Within PBEsol, SnZnCs2Te4 in I-42m, #121 (remark: without LO-TO splitting) is found to have a highest zone-center phonon of 196 cm⁻¹.

SnSiO4 in C2221, #20 was studied in mTASK (remark: doubtful), where its hole mass (harmonic mean over directions) equals 4.804 m_e.

WMoS4 in P-6m2 (-1% uniaxial strain along [11-20]) was studied in r2SCAN+D3(BJ), where its lowest optical phonon at the zone centre (negative if imaginary) equals 29.32 cm⁻¹.

rhombohedral AlLaO3 in R-3c, #167 (uniaxial strain ε = -0.8% along [0001]) was studied in r2SCAN, where its mean transverse strain equals 0.156 %.

GaB2NAs2 in P3m1, #156 was studied in PBEsol, where its volume equals 13.1 Å³ per atom.

Within r2SCAN, In2SbTe in P4/mmm, #123 is found to have a lattice constant a of 4.353 Å, a lattice constant c of 6.126 Å, a density of 6.853 g/cm³ and a mean distance to the nearest neighbour of 3.063 Å.

Within r2SCAN, ZrTl2F6 in P-3m1, #164 is found to have a lowest optical phonon at the zone centre (negative if imaginary) of 33.28 cm⁻¹, a mean electronic relative permittivity of 2.912, a long-wavelength refractive index (mean over directions) of 1.706 and a birefringence (extraordinary less ordinary index) of -0.036.

InNb8 in Fmmm, #69 was studied in rev-vdW-DF2, where its density of states within about 0.2 eV of the Fermi level equals 0.977 states/eV per atom.